First-principles data

compound	theory	remark	base-10 logarithm of the forward reaction rate constant in s⁻¹ at 200 °C	base-10 logarithm of the forward reaction rate constant in s⁻¹ at 300 °C	base-10 logarithm of the forward reaction rate constant in s⁻¹ at 400 °C	log10 k<sub>b</sub> (s⁻¹ per site, unit coverages) at 300 °C
HCO* dissociation to CH* + O* at the (10-11) surface of ruthenium	harmonic transition-state theory on RPBE//rev-vdW-DF2	-	7.1	8.1	8.9	-3.7
scission of surface-bound Rh(C<sub>2</sub>H<sub>5</sub>)(PF<sub>3</sub>)<sub>2</sub> into surface-bound Rh(PF<sub>3</sub>)<sub>2</sub> and C<sub>2</sub>H<sub>5</sub> on Rh(111)	harmonic transition-state theory on r2SCAN+rVV10//rev-vdW-DF2	the same calculation in rev-vdW-DF2 missed its lab check on barriers; the slab's lower magnetic state isn't used	8.5	9.3	9.8	10.4